First-principles data

Task: estimate the GGA-PBEsol result for the (010) surface of Cd3S2Te [Fdd2, #43] (thickness t = 19.2 Å).
Answer: surface energy 0.31 J/m2